We ran LDA+U on Li3SbNi2O6 (space group C2/c) and found that its net magnetization is 0.3 μB/atom.
When B1 tin monocarbide is calculated with GGA-PBE, the single-crystal elastic constant C44 is 98.08 GPa.